Calculations on MgCdGe2P3As [No. 1] (+4.5% uniaxial strain along [010]) with r2SCAN yield a calculated lowest direct bandgap of 1.328 eV.